crystal	symmetry	theory	remark	E_mix (ref. Bi4Se5Te and Bi4S5Te, both C2/m) [meV/atom]
Bi4SeS4Te	Cm, no. 8	DFT (LDA)	doubtful: it includes the strain energy of another functional's geometry	3.367